Calculated properties

Task: estimate the r2SCAN+rVV10 result for one triplet O2 molecule in SiO2 with an amorphous structure (at the critical doorway of a single cell, a ring made of 9 Si and 9 O, centred 2.66 Å from the nearest atom in the unperturbed glass structure, O–O closest approach of 2.73 Å) (remark: a learned potential made the glass; the search can miss sites where the gas takes an electron or reacts).
Answer: length of the hop over the barrier 3.3 Å, largest net move of an atom of the glass in the hop over the barrier 0.2 Å, barrier of that single hop from its shallower side (at coarser settings) 0.00 eV and barrier of that single hop from its deeper side (at coarser settings) 0.18 eV